Simulation summary

We ran DFT-PBEsol on an Au_Pt center (4-fold site) in tetragonal Sr2RuPt3Ge4 (#115) (1 out of 9) (remark: doubtful: it relaxed to a cell whose proportions differ from the given one's by over 8%) and found that its substitution energy is 1.08 eV. When a B_C center in tetragonal Ti4NbC4 (#87) (1 out of 16) is calculated with SevenNet-0 (machine-learned potential), the substitution energy is 0.95 eV. When an Al_Zn center (next to 2 Br and 2 Cl) in orthorhombic Zn2Cl3Br (#25) (1 out of 8) is calculated with vdW-DF-cx, the substitution energy is 1.32 eV. When a Se_I center in orthorhombic ZrIBr2 (#38) (1 out of 8) is calculated with HSE06+D3(BJ), the substitution energy is 0.14 eV. We ran DFT-HSE06 on Sn substituting for Ge in La3Al4Ge2 (C2/m) (1 in 6) and found that its substitution energy is 0.32 eV. When Nb substituting for Si in stannite Cu2ZnSiTe4 (I-42m) (1 in 4) is calculated with r²SCAN+D3(BJ)-ATM, the substitution energy is 0.31 eV. When Ga substituting for Sn (site 3 of 4) in MgLa2Sn9 (P4/mmm) (1 in 18) is calculated with rev-vdW-DF2, the substitution energy is 0.16 eV. When Al substituting for Sn (site 3 of 3) in Pb5Sn3S4Se4 (Pmm2) (1 in 6) is calculated with TM (remark: doubtful: it includes the strain energy of another functional's geometry), the substitution energy is 0.30 eV.